## K4SiCN4 (space group C2/m)
HSE results
remark: doubtful: the cell and its end members may not have kept one structure
alloy formation enthalpy from the C2/m parent compounds K2CN2 and K2SiN2: 23.25 meV atom⁻¹